First-principles data

a shorted capacitor of polar (Pca21) Hf0.5Zr0.5O2 (111) between Ru(0001) electrodes, 6 cation planes thick, ordered alloy, hcp Ru strained to fit the film, abrupt single-domain model, polarization counted from cubic fluorite, polarized from bottom to top, with one added O atom in the top electrode, one per 45 Å², neutral cell; PBEsol with a finer k-mesh on r2SCAN+rVV10 geometries (remark: not checked against measurements); formation energy of the added O (relative to O2 at 0 K, uncorrected) 0.08 eV